Simulation summary

[transition-state theory on r2SCAN+rVV10] Si36O75H6 model of amorphous SiO2 with a 1:6 OH-to-Si ratio, reaction Si-O + HBr → Si-Br + H-O of one molecule with one Si-O bond, one typical bond, r = 1.59 Å, θ(Si–O–Si) = 172°, nearest neighbors of attacked Si: 4 O, of leaving O: 2 Si (remark: not checked against measurements; the glass is a bond-switching model; may be several orders of magnitude too high; rough, as the saddle's unstable mode wasn't resolved; the attacked bond doesn't fully break; no tunnelling or back reaction): log10 of the rate constant in s⁻¹ from the pre-reaction complex at 25 °C = -7.5, common logarithm of the rate per bond in s⁻¹ at sorption equilibrium with 1 bar of gas at 25 °C = -24.3